formula & system & theory & remark & quadrupole coupling C_Q of ¹¹⁵In [MHz] \\
\hline
InGaZnO₄ in the amorphous state & In atom (bonded to 4 O and 1 H; to 5 O without the defect; 1.88 Å from the defect) at an O vacancy holding one H (charge +1; as H on metal; the missing O was bonded to 2 In and 1 Zn; nearest metals In at 2.1 Å, In at 2.1 Å, Zn at 2.3 Å, Ga at 2.9 Å and Zn at 3.1 Å) & LAK on r²SCAN geometries & such values missed their lab check, which had only other elements; a learned potential made the glass; the structure isn't a minimum in HSE06 & 279 \\